Calculated properties

DFT-r2SCAN predicts that Hf2RhAl3 (P6_3/mmc, #194) has an absolute value of the spin moment μS at the Hf site (SOC included) of 0.31 μB and a total spin moment M_spin with spin–orbit coupling (SOC) of 1.18 μB per formula unit.

r²SCAN+rVV10 gives Tl3Bi3PaSe8 (R-3m, #166) an absolute value of the spin moment μS at the Pa site (SOC included) of 0.71 μB.

r²SCAN+U predicts that K2SrUCl8 (P2/m) has an absolute value of the spin moment μS at the U site (SOC included) of 1.76 μB and a total spin moment M_spin with spin–orbit coupling (SOC) of 1.89 μB per formula unit.

r²SCAN+U predicts that NiInPuO6 (P-31c) has an absolute value of the spin moment μS at the Ni site (SOC included) of 1.67 μB and an absolute value of the spin moment μS at the Pu site (SOC included) of 1.15 μB.

DFT-r2SCAN predicts that Gd2Pd2Pb (P4/mbm, #127) has an absolute value of the spin moment μS at the Gd site (SOC included) of 7.04 μB.

r²SCAN+U predicts that VWO4 (Pna2_1, #33) has an absolute value of the spin moment μS at the V site (SOC included) of 1.52 μB, an absolute value of the spin moment μS at the W site (SOC included) of 0.49 μB and a total spin moment M_spin with spin–orbit coupling (SOC) of 2.98 μB per formula unit.

DFT-r2SCAN gives PuP2O7 (Pa-3) an absolute value of the spin moment μS at the Pu site (SOC included) of 3.37 μB and a total spin moment M_spin with spin–orbit coupling (SOC) of 3.83 μB per formula unit.

r²SCAN+U predicts that TlBaPuCl6 (Cc, #9) has an absolute value of the spin moment μS at the Pu site (SOC included) of 4.56 μB and a total spin moment M_spin with spin–orbit coupling (SOC) of 4.85 μB per formula unit.

r²SCAN+U gives NiU2O6 (P321, #150) an absolute value of the spin moment μS at the Ni site (SOC included) of 1.69 μB, an absolute value of the spin moment μS at the U site (SOC included) of 0.87 μB and a total spin moment M_spin with spin–orbit coupling (SOC) of 0.67 μB per formula unit.

DFT-r2SCAN gives Ce2AuP3 (Pnma, #62) an absolute value of the spin moment μS at the Ce site (SOC included) of 0.89 μB and a total spin moment M_spin with spin–orbit coupling (SOC) of 1.89 μB per formula unit.

r²SCAN+U+rVV10 predicts that CuRe2(NH3)4O8 (P-1, #2) has an absolute value of the spin moment μS at the Cu site (SOC included) of 0.67 μB and a total spin moment M_spin with spin–orbit coupling (SOC) of 1.00 μB per formula unit.

r²SCAN+U gives KLaMnWO6 (P2_1, #4) an absolute value of the spin moment μS at the Mn site (SOC included) of 4.18 μB.

r²SCAN+U predicts that CuMnAm2O6 (P2_1/c, #14) has an absolute value of the spin moment μS at the Cu site (SOC included) of 0.56 μB, an absolute value of the spin moment μS at the Mn site (SOC included) of 2.93 μB, an absolute value of the spin moment μS at the Am site (SOC included) of 5.07 μB and a total spin moment M_spin with spin–orbit coupling (SOC) of 13.68 μB per formula unit.

r²SCAN+rVV10 predicts that Ga2SbS4 (I4/m, #87) has an absolute value of the spin moment μS at the Sb site (SOC included) of 0.35 μB.

r²SCAN+U gives LiUGeO5 (C2/c, #15) an absolute value of the spin moment μS at the U site (SOC included) of 0.83 μB.

DFT-r2SCAN gives Sc3CoPt (P-1, #2) an absolute value of the spin moment μS at the Co site (SOC included) of 0.94 μB.